{"compound": "In2GaAlO6", "space_group": "Cm", "method": "SevenNet-0 (machine-learned potential)", "lowest ω_opt(Γ) (< 0 if imaginary) [cm-1]": 27.97}
{"compound": "wurtzite gallium(III) antimonide", "system": "+2% (10-10) biaxial strain", "method": "PET-OMat-S (machine-learned potential)", "lowest ω_opt(Γ) (< 0 if imaginary) [cm-1]": 40.26}
{"compound": "fluorite-type PtSn2", "space_group": "Fm-3m, No. 225", "method": "DFT-PBEsol", "lowest ω_opt(Γ) (< 0 if imaginary) [cm-1]": 131.2}
{"compound": "rhombohedral Ge3Si", "space_group": "R3m, No. 160", "method": "DFT-r2SCAN", "lowest ω_opt(Γ) (< 0 if imaginary) [cm-1]": 74.08}